| Compound | Space group | System | Theory | Remark | Maximum stable charge state, q_max [e] | Minimum stable charge state [e] |
|---|---|---|---|---|---|---|
| tetragonal BaTiO3 | P4mm | H dopant on an O site, lattice site of multiplicity 1 and Wyckoff letter b, bonded to 2 Ti, bond lengths averaging 2.05 Å | HSE06 | the perfect host is probably unstable at 0 K; a further charge may be stable; this method missed its lab check | 1 | 0.00 |